the aqueous cleavage of the Si-Ge bond of Si(GeH3)2(OH)-GeH3 (a cluster model of SiGe) by OH⁻ with N(CH3)4⁺, 3 further explicit waters, etchant at 1 mol/L, its parts already together, associative path / LC-ωPBE-D3(BJ)/SMD//B3LYP-D4 (remark: this method missed its lab check; the change with temperature is unreliable; ωB97M-V's barriers for Ge and SiGe are far above those from measured etch rates) / log10 of the pseudo-first-order Eyring rate constant per bond in s⁻¹ at 80 °C and 1 mol/L preassociated etchant: 3.7
aqueous cleavage of the Si-H bond of Si(OSiH3)3-H (a cluster model of silicon's native oxide) by water (helped by ethylenediamine), 3 further explicit waters, etchant at 1 mol/L, associative path / LC-ωPBE-D3(BJ)/SMD//B3LYP-D4 (remark: this method missed its lab check) / log10 of the Eyring rate constant per bond (s⁻¹) at 25 °C and 1 M etchant: 2.3
aqueous hydrolysis of the silicon–nitrogen bond by H2O in silicon nitride modeled as the Si(NH₂)₃-NH₂ cluster, 2 further explicit waters, in pure water, associative path / LC-ωPBE-D3(BJ)/SMD//B3LYP-D4 (remark: this method missed its lab check; the change with temperature is unreliable; ωB97M-V's Si-N barriers are far below those from measured etch rates) / log10 of the Eyring rate constant per bond (s⁻¹) in pure water at 80 °C: -0.3 / log10 of the Eyring rate constant per bond (s⁻¹) in pure water at 160 °C: 0.6
breaking of the Si-Ge bond in a cluster model of SiGe, SiH₂(GeH₃)-GeH₃, on reaction with HF in the aqueous phase, 4 further explicit waters, etchant at 1 mol/L, associative path / ωB97M-V/C-PCM//B3LYP-D4 (remark: this method missed its lab check; the change with temperature is unreliable; a structure keeps a stray imaginary mode; ωB97M-V's barriers for Ge and SiGe are far above those from measured etch rates) / log10 of the Eyring rate constant per bond (s⁻¹) at 80 °C and 1 M etchant: -4.7
Si-Si bond oxidation of Si(OH)₃-Si(SiH₃)(GeH₃)₂ (SiGe cluster model) by peracetic acid in aqueous solution, 3 further explicit waters, etchant at 1 mol/L, multistep oxidation / ωB97M-V/C-PCM//B3LYP-D4 (remark: this method missed its lab check; the change with temperature is unreliable) / log10 of the Eyring rate constant per bond (s⁻¹) at 80 °C and 1 M etchant: -0.8
the aqueous oxidation of the Si-H bond of Si(OH)-H on an edge of a ten-atom cage cut from silicon and capped with H, as on a (100) face (a cluster model of silicon) by peracetic acid with HF, 3 further explicit waters, etchant at 1 mol/L, its parts already together, multistep oxidation / PBE0-D3(BJ)/SMD//B3LYP-D4 (remark: this method missed its lab check; the change with temperature is unreliable) / log10 of the pseudo-first-order Eyring rate constant per bond in s⁻¹ at 80 °C and 1 mol/L preassociated etchant: -1.1
aqueous Ge(OH)₃-OSiH₃ + H₃PO₄ reaction (Ge–O cleavage, SiGe oxide cluster model), 2 further explicit waters, etchant at 1 mol/L, associative path / ωB97M-V/C-PCM//B3LYP-D4 (remark: this method missed its lab check; the change with temperature is unreliable) / log10 of the Eyring rate constant per bond (s⁻¹) at 80 °C and 1 M etchant: 5.7 / log10 of the Eyring rate constant per bond (s⁻¹) at 160 °C and 1 M etchant: 5.2
aqueous-phase oxidation of Si(OH)₃-SiH₂SiH₃ (a model cluster for silicon) by HO₂⁻ at the Si-Si bond, 3 further explicit waters, etchant at 1 mol/L, multistep oxidation / ωB97M-V/C-PCM//B3LYP-D4 (remark: this method missed its lab check; the change with temperature is unreliable) / log10 of the Eyring rate constant per bond (s⁻¹) at 80 °C and 1 M etchant: 7.6
breaking of the Si-N bond by H₂PO₄⁻(aq) in SiN_x modeled as the cluster SiH(OH)₂-NHSiH₃, 3 further explicit waters, etchant at 1 mol/L, associative path / r2SCAN-D4/SMD//B3LYP-D4 (remark: this method missed its lab check; the change with temperature is unreliable; ωB97M-V's Si-N barriers are far below those from measured etch rates) / log10 of the Eyring rate constant per bond (s⁻¹) at 80 °C and 1 M etchant: 3.2 / log10 of the Eyring rate constant per bond (s⁻¹) at 160 °C and 1 M etchant: 3.1
aqueous-phase reaction in which peroxyacetic acid oxidizes the Ge-Ge bond of the germanium model cluster Ge(OH)₂F-GeH₃, 3 further explicit waters, etchant at 1 mol/L, multistep oxidation / LC-ωPBE-D3(BJ)/SMD//B3LYP-D4 (remark: this method missed its lab check; the change with temperature is unreliable; ωB97M-V's barriers for Ge and SiGe are far above those from measured etch rates) / log10 of the Eyring rate constant per bond (s⁻¹) at 80 °C and 1 M etchant: -8.4
the aqueous cleavage of the Ge-Si bond of GeH(SiH3)(OH)-SiH3 (a cluster model of SiGe) by OH⁻ with N(CH3)4⁺, 3 further explicit waters, etchant at 1 mol/L, its parts already together, direct path with no adduct / ωB97M-V/C-PCM//B3LYP-D4 (remark: this method missed its lab check; the change with temperature is unreliable; ωB97M-V's barriers for Ge and SiGe are far above those from measured etch rates) / log10 of the pseudo-first-order Eyring rate constant per bond in s⁻¹ at 80 °C and 1 mol/L preassociated etchant: -0.1
the aqueous cleavage of the In-O bond of In(OH)2(H2O)-OGa(OH)2(H2O) (a cluster model of an oxide of In, Ga, Zn or Sn, such as IGZO or ITO) by oxalic acid, 3 further explicit waters, etchant at 1 mol/L, a path on which the metal first binds the new group / r2SCAN-D4/SMD//B3LYP-D4 (remark: this method missed its lab check; the change with temperature is unreliable; the metal has fewer neighbors than in many solids, so may react far more easily than its film; the metal may hold too few waters; ωB97M-V's barriers on metals are below measured ones; forms with a further bridge, which can be much lower, were left out) / log10 of the Eyring rate constant per bond (s⁻¹) at 80 °C and 1 M etchant: 4.8
aqueous Si(OSiH₃)₃-OH + F⁻ reaction (Si–O cleavage, SiO₂ cluster model), 3 further explicit waters, etchant at 1 mol/L, associative path / LC-ωPBE-D3(BJ)/SMD//B3LYP-D4 (remark: this method missed its lab check) / log10 of the Eyring rate constant per bond (s⁻¹) at 25 °C and 1 M etchant: -5.0
attack of H₃PO₄ in water that splits the Ga–N bond of [Ga(OH)₃–NH₂]⁻ (an anionic cluster modeling GaN in an alkaline environment), 3 further explicit waters, etchant at 1 mol/L, a path on which the metal first binds the new group / r2SCAN-D4/SMD//B3LYP-D4 (remark: this method missed its lab check; the change with temperature is unreliable; the metal has fewer neighbors than in many solids, so may react far more easily than its film; the metal may hold too few waters; ωB97M-V's barriers on metals are below measured ones) / log10 of the Eyring rate constant per bond (s⁻¹) at 80 °C and 1 M etchant: 8.6 / log10 of the Eyring rate constant per bond (s⁻¹) at 160 °C and 1 M etchant: 9.5
oxidative reaction of the HO₂⁻ ion with the Ge–Ge linkage of Ge(OH)F₂–GeH₃ (a molecular model of germanium) in aqueous medium, 3 further explicit waters, etchant at 1 mol/L, multistep oxidation / PBE0-D3(BJ)/SMD//B3LYP-D4 (remark: this method missed its lab check; the change with temperature is unreliable; B3LYP-D4 and ωB97M-V disagree, so the saddle may be misplaced; ωB97M-V's barriers for Ge and SiGe are far above those from measured etch rates) / log10 of the Eyring rate constant per bond (s⁻¹) at 80 °C and 1 M etchant: 1.3
breaking of the Ti-O bond in a cluster model of TiO₂, Ti(OH)₃-OTi(OH)₃, on reaction with HF in the aqueous phase, 3 further explicit waters, etchant at 1 mol/L, a path on which the metal first binds the new group / ωB97M-V/SMD//B3LYP-D4 (remark: this method missed its lab check; the metal has fewer neighbors than in many solids, so may react far more easily than its film; the metal may hold too few waters; ωB97M-V's barriers on metals are below measured ones; forms with a further bridge, which can be much lower, were left out) / log10 of the Eyring rate constant per bond (s⁻¹) at 25 °C and 1 M etchant: 5.0
aqueous AlCl₂(H₂O)-AsH₂ + OH⁻ reaction (Al–As cleavage, AlAs cluster model), 3 further explicit waters, etchant at 1 mol/L, hydrolysis / ωB97M-V/C-PCM//B3LYP-D4 (remark: this method missed its lab check; the change with temperature is unreliable; the metal has fewer neighbors than in many solids, so may react far more easily than its film; the metal may hold too few waters; ωB97M-V's barriers on metals are below measured ones) / log10 of the Eyring rate constant per bond (s⁻¹) at 80 °C and 1 M etchant: 8.5
aqueous reaction Si(NHSiH₃)₂F-NHSiH₃ + HF + H₃PO₄ (Si–N cleavage, silicon nitride cluster model), 3 further explicit waters, etchant at 1 mol/L, its parts already together, associative path / r2SCAN-D4/SMD//B3LYP-D4 (remark: this method missed its lab check; the change with temperature is unreliable; another of the molecules may react from a side branch more easily; rough, as its top isn't a saddle; ωB97M-V's Si-N barriers are far below those from measured etch rates) / log10 of the pseudo-first-order Eyring rate constant per bond in s⁻¹ at 80 °C and 1 mol/L preassociated etchant: 6.4 / log10 of the pseudo-first-order Eyring rate constant per bond in s⁻¹ at 160 °C and 1 mol/L preassociated etchant: 5.8
aqueous cleavage of the Si-C bond of Si(OH)₃-C₆H₅ (a cluster model of a low-k film, as made or after a plasma) by water, 3 further explicit waters, in pure water, direct path with no adduct / PBE0-D3(BJ)/SMD//B3LYP-D4 (remark: this method missed its lab check; the change with temperature is unreliable) / log10 of the Eyring rate constant per bond (s⁻¹) in pure water at 80 °C: -12.3 / log10 of the Eyring rate constant per bond (s⁻¹) in pure water at 160 °C: -9.4
aqueous cleavage of the Si-O bond of Si(OH)3-OAs(OH)2 (a cluster model of arsenic-doped oxide) by two HF, 3 further explicit waters, etchant at 1 mol/L, its parts already together, associative path / LC-ωPBE-D3(BJ)/SMD//B3LYP-D4 (remark: this method missed its lab check; the change with temperature is unreliable) / log10 of the pseudo-first-order Eyring rate constant per bond in s⁻¹ at 80 °C and 1 mol/L preassociated etchant: 2.7
breaking of the Si-N bond by H₂F₃⁻(aq) in SiN_x modeled as the cluster Si(NH₂)(OH)₂-NH₂, 3 further explicit waters, etchant at 1 mol/L, associative path / LC-ωPBE-D3(BJ)/SMD//B3LYP-D4 (remark: this method missed its lab check; the change with temperature is unreliable; ωB97M-V's Si-N barriers are far below those from measured etch rates) / log10 of the Eyring rate constant per bond (s⁻¹) at 80 °C and 1 M etchant: 7.4
the aqueous cleavage of the Si-Si bond of SiF3-SiH2F (a cluster model of silicon) by OH⁻, 3 further explicit waters, etchant at 1 mol/L, associative path / r2SCAN-D4/SMD//B3LYP-D4 (remark: this method missed its lab check; the change with temperature is unreliable) / log10 of the Eyring rate constant per bond (s⁻¹) at 80 °C and 1 M etchant: 1.4
the aqueous cleavage of the Si-N bond of SiF3-NHSi(NH2)3 (a cluster model of silicon nitride) by acid hydrolysis with H3O⁺, 3 further explicit waters, etchant at 1 mol/L, associative path / LC-ωPBE-D3(BJ)/SMD//B3LYP-D4 (remark: this method missed its lab check; the change with temperature is unreliable; ωB97M-V's Si-N barriers are far below those from measured etch rates) / log10 of the Eyring rate constant per bond (s⁻¹) at 80 °C and 1 M etchant: 8.3 / log10 of the Eyring rate constant per bond (s⁻¹) at 160 °C and 1 M etchant: 9.0
breaking of the Al-N bond in a cluster model of AlN, Al(NH₂)₂(NH₃)-NHAl(NH₂)₂(NH₃), on reaction with HCl in the aqueous phase, 3 further explicit waters, etchant at 1 mol/L, its parts already together, direct path with no adduct / LC-ωPBE-D3(BJ)/SMD//B3LYP-D4 (remark: this method missed its lab check; the change with temperature is unreliable; the metal has fewer neighbors than in many solids, so may react far more easily than its film; the metal may hold too few waters; ωB97M-V's barriers on metals are below measured ones; forms with a further bridge, which can be much lower, were left out) / log10 of the pseudo-first-order Eyring rate constant per bond in s⁻¹ at 80 °C and 1 mol/L preassociated etchant: -2.7